compound	system	method	remark	mean length of the stretching bonds [Å]
OH-terminated α-cristobalite SiO2(101) with 4.9 single Si-OH groups per nm²	band of the Si-O stretch of OH bonded to Si (mixed with the motion of the slab's own bonds; 3 modes per cell) at the reacting site after the step O-H* + HfBr4 → O-HfBr3* + HBr, cell covering 1.6 square nanometres	rev-vdW-DF2	the product may have lower forms	1.635